When Y2ScGaN4 [No. 47] is calculated with LDA, the atomic volume is 12 Å^3/atom.

When W2MoGeC4 [No. 156] is calculated with HSE12s+SOC, the mean density of states in a window of roughly ±0.2 eV centred on EF is 0.364 states/eV per atom.